First-principles data

With ωB97M-V//ωB97X-D3(BJ), we obtain for electron-impact ion-pair formation from gas-phase Hf(SiCl3)Cl3 yielding HfCl3⁺ and SiCl3⁻ (remark: not checked against measurements) a thermochemical threshold energy at 0 K of 7.56 eV.